First-principles data

According to HSE06, tetragonal Y$_4$Ag$_3$Zn (space group P4/mmm, no. 123) has a calculated band gap of 0.00 eV.
According to LDA, cubic SrMnGa$_3$ (space group Pm$\bar{3}$m, no. 221) has a calculated band gap of 0.00 eV.
According to HSE06, tetragonal BaGa$_2$SnO$_6$ (space group P4/mmm, no. 123) has a calculated band gap of 0.00 eV.
At the HSE06+D3 level, IF5 (space group Cmc21) (at 3 GPa) shows a calculated band gap of 6.17 eV.
According to HSE06, monoclinic SrPbZr$_3$O$_8$ (space group Cm, no. 8) has a calculated band gap of 4.79 eV.
According to HSE06, V3Co (space group Pm-3n) (+3% uniaxial strain along [110], other dimensions held) has a calculated band gap of 0.00 eV.
At the LDA level, orthorhombic discandium trisulfide (space group Fddd, no. 70) (-1.2% biaxial strain in the (001) plane) shows a calculated band gap of 0.76 eV. When unstrained Sc2S3 (Fddd) is measured, the band gap is 2.78 eV.
According to vdW-DF-cx, orthorhombic VNb$_2$TaSi$_4$ (space group Pmmm, no. 47) (at 12 GPa) has a calculated band gap of 0.00 eV.
According to r2SCANh, orthorhombic Sc$_4$N$_2$Te$_3$ (space group Pnma, no. 62) (+3% uniaxial strain along [100]) has a calculated band gap of 1.74 eV.
According to HSE06, orthorhombic MoPt$_2$ (space group Immm, no. 71) (-1% biaxial strain in the (010) plane) has a calculated band gap of 0.00 eV.
At the LDA (VWN) level, cubic Hf$_4$BO$_3$ (space group Pm$\bar{3}$m, no. 221) shows a calculated band gap of 0.00 eV.
At the HSE06 level, tetragonal ScPt$_6$Ag (space group P4/mmm, no. 123) (-0.8% biaxial strain in the (001) plane) shows a calculated band gap of 0.00 eV.